Simulation summary

When the reaction Ru(cymene)(chd)* → Ru(cyclo[C(CH(CH3)2)CHCHC(CH2)CHCH])(chd)* + H* on Ru(0001) (chd: 1,3-cyclohexadiene, cymene: p-cymene) is calculated with RPBE//rev-vdW-DF2 (remark: the reactant is unbound in this method, so this means little), the E_TS − E_IS, with the adsorbed reactant as initial state is 0.42 eV.